crystal  system  functional  remark  result
zincblende boron phosphide  Cl at an interstitial site  HSE06  -  d_NN(Cl–B) at q = +1 1.71 Å; d_NN(Cl–B) at q = 0 1.71 Å; d_NN(Cl–B) at q = -1 1.76 Å
gaseous GeO(OH)2  name: dihydroxooxogermanium  CCSD(T)//ωB97X-D3(BJ)  not checked against measurements  vertical ionization energy 10.79 eV; adiabatic ionization potential 10.37 eV; EA (vertical) 0.37 eV; AEA 1.37 eV; first VDE of the corresponding monoanion 2.64 eV